Simulation summary

RPBE//rev-vdW-DF2 predicts that the elementary step SiH2* + * → SiH* + H* on Mo(110) has an activation barrier relative to the adsorbed reactant of 0.16 eV.
RPBE//rev-vdW-DF2 predicts that the reaction Ru(dmbd)(CO)3* → Ru(CO)3* + dmbd* on Ru(0001) precovered with 7.5 NH per nm² (1.59 nm² cell, dmbd: 2,3-dimethylbutadiene) (remark: a lower path may have been missed; only an estimate, as no saddle converged; the reactant is unbound in this method, so this means little) has an activation barrier relative to the adsorbed reactant of 0.22 eV.
rev-vdW-DF2 predicts that the reaction Ir(MeCp)(chd)* → Ir(cyclo[CH2CHCHCHCHCH])(MeCp)* + H* on Ir(111) precovered with 7.4 O per nm² (1.61 nm² cell, chd: 1,3-cyclohexadiene) (remark: this method missed its lab check on clean surfaces' barriers; an adsorbed state may be short-lived) has an activation barrier relative to the adsorbed reactant of 0.32 eV.
RPBE//rev-vdW-DF2 predicts that *CH3OH → *CH2OH + *H on CH2CHCH2*-precovered Rh(111), 3.0 CH2CHCH2* nm⁻² (1.01 nm² cell) (remark: the reactant is unbound in this method, so this means little) has an activation barrier relative to the adsorbed reactant of 1.08 eV.